DFT results

When the cadmium erbium nitride CdEr$_{3}$N (space group Pm$\bar{3}$m, No. 221) is calculated with r2SCAN, the magnetic moment is 1.81 μB per atom. When EuLiSF (space group P4/nmm) is calculated with HSE06, the magnetic moment is 1.75 μB per atom. We ran PBEsol on the zirconium titanium vanadium nitride Zr$_{2}$TiVN$_{4}$ (space group I4/mmm, No. 139) (lattice parameters set to Zr$_{2}$TiNbN$_{4}$ values) and found that its magnetic moment is 0.18 μB per atom. We ran mTASK on BaVNiP2 (space group I-4m2) and found that its magnetic moment is 0.24 μB per atom. When CuF2 (space group Cmce) is calculated with vdW-DF2, the magnetic moment is 0.33 μB per atom. We ran LDA on TiFe$_{2}$Co$_{2}$Au intermetallic (space group Imm2, No. 44) (remark: doubtful) and found that its magnetic moment is 1.04 μB per atom. We ran PBEsol on Nb4Co3Ir5 (space group P2/m) (remark: doubtful) and found that its magnetic moment is 0.19 μB per atom. When HfV2Mn3 (space group P4/mmm) is calculated with PBEsol, the magnetic moment is 0.08 μB per atom. When the sodium lithium molybdenum fluoride Na$_{2}$LiMoF$_{6}$ (space group Fm$\bar{3}$m, No. 225) is calculated with HSE06, the magnetic moment is 0.30 μB per atom. When Ba$_{2}$MnTeO$_{6}$ (space group Fm$\bar{3}$m, No. 225) is calculated with TASK (remark: not the ground state), the magnetic moment is 0.50 μB per atom. When TiCr$_{3}$Al$_{2}$ intermetallic (space group P4/mmm, No. 123) is calculated with r2SCAN (remark: doubtful), the magnetic moment is 1.27 μB per atom. We ran HSE06+D3(BJ) on V$_{4}$Se$_{3}$S$_{5}$ (space group Cm, No. 8) and found that its magnetic moment is 0.35 μB per atom.